DFT results

Ta substituting for Hf in HfZr (P-6m2) (1 in 18) was studied in DFT-PBE (remark: doubtful: it includes the strain energy of another functional's geometry), where its ΔE_sub equals 0.65 eV.